{"formula": "monoclinic HfO2", "sg": "P21/c", "case": "Lu on Hf's site next to Lu on Hf's site, net spin 1 μB at charge +1 and 0 μB at charge 0", "xc": "HISS", "remark": "the host also self-traps holes; such values missed their lab check", "vertical absorption energy for exciting a valence band electron to the defect at charge +1 [eV]": 2.46}
{"formula": "monoclinic zirconium dioxide", "sg": "P2_1/c", "case": "Cu_Zr defect, net spin 1 μB at charge -2 and 0 μB at charge -3", "xc": "r²SCAN", "remark": "such energies were too low in their lab check", "vertical photoionization energy for electron emission from charge state -3 [eV]": 1.85}